DFT results

Compound	System	Method	Remark	Isotropic hyperfine constant a_iso of ¹³⁹La [MHz]	b(¹³⁹La) (A∥ = a_iso + 2b) [MHz]
hexagonal La2O3	yttrium–yttrium complex (Y_La–Y_La), charge -1, spin 1/2, about C1 symmetry, nucleus: La with 7 O at 2.31 to 2.77 Å, 6.65 Å from the atom with the most spin	PBEsol on HSE06 geometries	the defect's images may have set the spin's place; the isotropic part lacks core polarization	13.7	-0.34